Calculated properties

r2SCAN+rVV10 gives PtCaTeO6 [P312] a bulk modulus of 120 GPa.

hybrid DFT (HSE06) predicts that Lu2SrO4 [Pnma] has a calculated band gap of 5.30 eV.

DFT (r2SCAN) predicts that V3S4 [P63/m] has a largest atomic moment of 1.71 μB, a magnetisation of 0.00 T and a lead of parallel spins over the best other order of -119 meV per magnetic atom.

DFT (r2SCAN) gives Ti3O2N2 [Cmmm] a bulk modulus of 212 GPa.

r2SCAN+rVV10 predicts that Al3Na4Ge20 [Pm-3n] has a bulk modulus of 62 GPa.

DFT (r2SCAN) predicts that Al2BeCo3 [P-3m1] has a net moment of 0.00 μB/atom.

DFT (r2SCAN) predicts that a (110) slab of SnSc2O5 [Pnnm] has an ionization energy of 7.21 eV.

DFT (PBEsol) predicts that a (11-22) slab of Ti2Sc3Ge3 [P63/mcm] has a work function of 3.72 eV.